Calculated properties

1. NbPtCu4 (space group F-43m), +0.8% biaxial strain in the (110) plane: r2SCAN lowest optical phonon at the zone centre (negative if imaginary) 97.30 cm⁻¹
2. W4TaTi (space group Cmmm): PET-OMAD-S (machine-learned potential) lowest optical phonon at the zone centre (negative if imaginary) 135.8 cm⁻¹
3. hcp Ru, uniaxially strained by +3% along [0001]: HSE06 lowest optical phonon at the zone centre (negative if imaginary) 191.5 cm⁻¹
4. Si4C3Ge (space group I-42m), at 2.5 GPa: PBEsol lowest optical phonon at the zone centre (negative if imaginary) 207.1 cm⁻¹
5. ZrTaC (space group P3m1), using the HfZrC cell parameters: PBEsol lowest optical phonon at the zone centre (negative if imaginary) 121.0 cm⁻¹
6. Al2InBSb4 (space group P3m1): MACE-MPA-0 (machine-learned potential) lowest optical phonon at the zone centre (negative if imaginary) 34.23 cm⁻¹
7. GaTaSeCl4 (space group C2): r2SCAN lowest optical phonon at the zone centre (negative if imaginary) -27.17 cm⁻¹, mean electronic relative permittivity 4.309, long-wavelength refractive index (mean over directions) 2.076
8. Ru6WTa (space group P4/mmm): PET-OMAD-S (machine-learned potential) lowest optical phonon at the zone centre (negative if imaginary) 108.9 cm⁻¹